We ran DD-PBE0 on HSE06 geometries on an O vacancy in hexagonal germanium dioxide (charge +1, spin 1/2, about C1 symmetry, nucleus: Ge with 4 O at 1.74 to 1.75 Å, 3.18 Å from the atom with the most spin) (remark: this charge is never the stable one) and found that its nuclear quadrupole coupling constant C$_{Q}$ of ⁷³Ge is 9.13 MHz and its spin density integrated over the atom's Voronoi cell is 0.012 electrons.